First-principles data

low-density amorphous InGaZnO4 (5.24 g/cm³), In atom (bonded to 6 O; 3.96 Å from the defect) at interstitial H (charge -1; as a hydroxyl; nearest metals Ga at 2.5 Å, In at 2.6 Å, In at 2.9 Å, Ga at 2.9 Å and In at 3.0 Å) by r²SCAN (remark: such values missed their lab check, which had only other elements; a learned potential made the glass; metals trap two of the electrons, and in HSE06 such forms are almost never as stable as charge +1; includes a lasting rearrangement of the glass) → quadrupole coupling C_Q of ¹¹⁵In 145 MHz, field-gradient asymmetry η 0.39